First-principles data

HSE predicts that tungsten molybdenum telluride (WMo3Te8) (space group R3m, no. 160) has a calculated E_g^dir of 1.45 eV.
HSE predicts that BiCdBaCs2As (space group Pmc21, no. 26) has a calculated E_g^dir of 0.75 eV.
HSE gives Hf2InNa2O2N3 (space group R-3m, no. 166) a calculated E_g^dir of 2.46 eV, a mass density of 7.84 g/cm3 and a ΔE vs. competing phases of 102 meV atom⁻¹.
HSE predicts that ZnAlNOF6 (space group C2/m) has a calculated E_g^dir of 3.85 eV.
HSE gives NaAlS2 (space group Pbca) a calculated E_g^dir of 4.73 eV.
HSE predicts that Zr2Ta2O9 (space group P2/m) has a calculated E_g^dir of 4.96 eV.
HSE gives La3Si6N11 (space group P4bm) a calculated E_g^dir of 4.28 eV.
HSE gives GaVO4 (space group P3121) a calculated E_g^dir of 5.11 eV.
HSE gives Sc2Y2Te3Se2S2 (space group P2/m, no. 10) a calculated E_g^dir of 1.17 eV.
rev-vdW-DF2 gives tellurobismuthite (Bi2Te3) a calculated E_g^dir of 0.28 eV. As measured, it has a smallest direct gap of 0.18 eV.
r²SCAN gives beta-Y2Si2O7 (space group C2/m) a calculated E_g^dir of 5.45 eV.
HSE gives ScGeAsO6 (space group P312, no. 149) a calculated E_g^dir of 5.64 eV.